First-principles data

trigonal Te [P3221] by GGA-PBEsol -> lattice constant a 4.314 Å, c-axis length 5.961 Å, density 6.616 g cm⁻³, average nearest-neighbour interatomic distance 2.912 Å, minimum distance from Te to any other atom 2.912 Å [experiment: a = 4.45, c = 5.95 Å (hexagonal, helical chains, 295 K), density = 6.24 g/cm³ (hexagonal-rhombohedral, metallic)]
TaReSe4 [P-6m2], at 1.5 GPa by PBE+D3(BJ) -> lattice constant a 3.361 Å, c-axis length 12.11 Å, density 9.576 g cm⁻³, average nearest-neighbour interatomic distance 2.547 Å, shortest Se–X distance (X in the first shell) 2.517 Å, distance from selenium to the furthest atom in its first coordination sphere 2.578 Å